* VAu (P4/nmm, no. 129), P = 4 GPa: DFT-LDA net moment 0.14 μB/atom